Simulation summary

| compound | space group | method | remark | mixing energy relative to TiCoNiZn and ZrCoNiZn in the I-4m2 structure [meV per atom] |
|---|---|---|---|---|
| ordered Zr<sub>0.25</sub>Ti<sub>0.75</sub>CoNiZn | I222, No. 23 | r²SCAN | doubtful: the cell and its end members may not have kept one structure | 6.999 |